DFT results

PBEsol gives Mg₂PbMnO₆ [R3] a formation energy of -1.9 eV/atom.